Computed values

AuInTe₂ [#166] / PBE+D3 / DOS near EF (about ±0.2 eV): 0.551 states/eV per atom / ⟨vF⟩: 7.882 10⁵ m/s
NaGaBiI [#186] / DFT (PBE) / formation energy per atom: -0.02 eV per atom
TiHfCN [#123], +1% (001) biaxial strain / r2SCAN meta-GGA / atomic volume: 11.2 Å³/atom
Hg5S4Te [I-4m2] / PET-OMat-S (machine-learned potential) / atomic volume: 28.8 Å³/atom